Computed values

Q: What does GGA-PBEsol give for the band of the O-H stretch of hydrogen-bonded OH bonded to Ga and In (one mode per cell) at the reacting site after the step O-H* + AlMe3 → O-AlMe2* + CH4 on amorphous InGaZnO4 with 6.9 OH/nm² (1.2 nm² supercell) (remark: such values missed their lab check in r2SCAN+rVV10; one small patch, and a learned potential made the glass; the product may have lower forms)?
A: The vibrational frequency in the harmonic approximation is 3235 cm^-1.